Calculated properties

ZnSiCl₆ in R3̄, No. 148 was studied in WC (remark: doubtful), where its hole mass (harmonic mean over directions) equals 2.167 m_e.

Within GGA-PBEsol, YGaN₂ in R3̄m, No. 166 is found to have a hole mass (harmonic mean over directions) of 0.673 m_e, a shear modulus (Hill average) of 46.32 GPa, a Young's modulus (Hill average) of 128.3 GPa, an elastic constant C11 of 319.8 GPa and an elastic constant C12 of 145.5 GPa.

Within r2SCAN+SOC, LiGaMo₂O₈ in P1̄, No. 2 (remark: doubtful) is found to have a hole mass (harmonic mean over directions) of 6.159 m_e.

Within r²SCAN, InGa₃Al₂P₆ in Pm, No. 6 (+1% strain applied along the [010] axis) is found to have a hole mass (harmonic mean over directions) of 0.275 m_e.

LuAl₂GaO₆ in R3, No. 146 was studied in r²SCAN, where its hole mass (harmonic mean over directions) equals 2.090 m_e.

Within optB88-vdW, TiSiC₂ in P3m1, No. 156 ((0001) in-plane biaxial strain of +3%, no out-of-plane cell relaxation) (remark: doubtful) is found to have a hole mass (harmonic mean over directions) of 1.482 m_e.

Within GGA-PBE, Li₆Hf₂O₇ in C2/c, No. 15 (-1.2% strain applied along the [100] axis) is found to have a hole mass (harmonic mean over directions) of 1.281 m_e, an energy relative to the unstrained cell of 1.022 meV/atom and a uniaxial stress, positive in tension of -2.367 GPa.

ordered Sn₀.₅Si₀.₅C in P3m1, No. 156 (+1.2% (0001) biaxial strain) was studied in GGA-PBE, where its hole mass (harmonic mean over directions) equals 0.440 m_e, its energy relative to the unstrained cell equals 3.979 meV/atom and its mean in-plane stress, positive in tension equals 4.269 GPa.

Within r²SCAN, Y₄AsO₄Cl in P2/m, No. 10 (+0.5% strain applied along the [010] axis) (remark: doubtful) is found to have a hole mass (harmonic mean over directions) of 0.741 m_e.

ordered CuIn₀.₂₅Ga₀.₇₅O₂ in P3̄m1, No. 164 was studied in GGA-PBEsol (remark: doubtful), where its hole mass (harmonic mean over directions) equals 3.175 m_e.

Within r2SCAN+SOC, wurtzite MgTe in P63mc (+3% biaxial strain in the (10-10) plane) is found to have a hole mass (harmonic mean over directions) of 0.461 m_e.

Cd₃Zn₃S₅Se in P3m1, No. 156 (+3% strain along the [112̄0] axis, no transverse cell relaxation) was studied in GGA-PBEsol, where its hole mass (harmonic mean over directions) equals 0.333 m_e, its energy relative to the unstrained cell equals 5.183 meV/atom and its uniaxial stress, positive in tension equals 2.691 GPa.

Rb2NaInF6 in Fm-3m was studied in GGA-PBEsol (remark: doubtful), where its hole mass (harmonic mean over directions) equals 3.553 m_e.

Within GFN1-xTB (tight binding), a two-dimensional crystal of ordered MoS₁.₅Se₀.₅ is found to have a hole mass (harmonic mean over directions) of 1.312 m_e.

Within GGA-PBEsol, CaMnO3 in I4/mcm (remark: doubtful) is found to have a hole mass (harmonic mean over directions) of 2.570 m_e.

Within GGA-PBE, Pb₂TiSnO₆ in Pmm2, No. 25 ((010) in-plane biaxial strain of +1.5%, no out-of-plane cell relaxation) is found to have a hole mass (harmonic mean over directions) of 0.642 m_e, an energy relative to the unstrained cell of 3.452 meV/atom and a mean in-plane stress, positive in tension of 2.938 GPa.

NaBr₂F in P4/mmm, No. 123 was studied in revTPSS, where its hole mass (harmonic mean over directions) equals 1.215 m_e.

Sn₂HfS₆ in P3̄m1, No. 164 (-3% (0001) biaxial strain) was studied in PBE+D3(BJ), where its hole mass (harmonic mean over directions) equals 0.374 m_e, its energy relative to the unstrained cell equals 21.51 meV/atom and its mean in-plane stress, positive in tension equals -5.360 GPa.

SnSi₅C₆ in P3m1, No. 156 (+3% strain along the [112̄0] axis, no transverse cell relaxation) was studied in GGA-PBE, where its hole mass (harmonic mean over directions) equals 0.619 m_e.

Mg2ZnO3 in P-3m1 was studied in LDA, where its hole mass (harmonic mean over directions) equals 1.091 m_e.

InAl₂P₂As in P3m1, No. 156 (+1.12% [11̄00]/[112̄0] shear strain) was studied in LAK, where its hole mass (harmonic mean over directions) equals 0.308 m_e, its energy relative to the unstrained cell equals 0.448 meV/atom and its shear stress equals 0.536 GPa.

Within r²SCAN, cubic cesium cadmium tribromide (remark: doubtful) is found to have a hole mass (harmonic mean over directions) of 1.310 m_e.

Within LDA, ordered Sn₀.₁₂₅Ge₀.₈₇₅Se in Cm, No. 8 (+2.4% (001) biaxial strain) is found to have a hole mass (harmonic mean over directions) of 0.408 m_e, an energy relative to the unstrained cell of 8.027 meV/atom and a mean in-plane stress, positive in tension of 2.264 GPa.

LiNbO3-type ZnSnO3 in R3c (+2% uniaxial strain along [11-20], other dimensions held) was studied in GGA-PBEsol, where its hole mass (harmonic mean over directions) equals 2.434 m_e and its uniaxial stress, positive in tension equals 6.000 GPa.

zirconium(IV) oxide in P4₂/nmc, No. 137 was studied in GGA-PBEsol (remark: doubtful), where its hole mass (harmonic mean over directions) equals 1.513 m_e.

ditantalum pentoxide in Cm, No. 8 (+0.75% [001]/[010] shear strain) was studied in GGA-PBEsol, where its hole mass (harmonic mean over directions) equals 2.108 m_e, its energy relative to the unstrained cell equals 0.131 meV/atom and its shear stress equals 0.461 GPa.

SiO2 in C2/c was studied in PBEsol+D3(BJ) (remark: doubtful), where its hole mass (harmonic mean over directions) equals 2.369 m_e.

ordered CdS₀.₅Se₀.₅ in P4̄m2, No. 115 was studied in r2SCAN+rVV10, where its hole mass (harmonic mean over directions) equals 0.291 m_e, its shear modulus (Hill average) equals 15.19 GPa, its Young's modulus (Hill average) equals 41.95 GPa, its elastic constant C11 equals 85.22 GPa and its elastic constant C12 equals 38.49 GPa.

Within GGA-PBE, cubic lead(II) titanate in Pm3̄m, No. 221 is found to have a hole mass (harmonic mean over directions) of 0.449 m_e.

h-boron nitride in P6₃/mmc, No. 194 (+3% (0001) biaxial strain) was studied in non-SCC DFTB+LJ (tight binding) (remark: doubtful), where its hole mass (harmonic mean over directions) equals 1.077 m_e.

Within rVV10, protactinium(V) oxybromide in C2/m, No. 12 (remark: doubtful) is found to have a hole mass (harmonic mean over directions) of 2.093 m_e.

MgSnO2 in P4mm was studied in LDA, where its hole mass (harmonic mean over directions) equals 1.608 m_e.